DFT results

When MnFeCo₅ (#10) is calculated with hybrid DFT (HSE06) (remark: doubtful: it includes the strain energy of another functional's geometry), the energy of mixing from Mn2Co5 and Fe2Co5 in the R-3m structure is -3.847 meV/atom.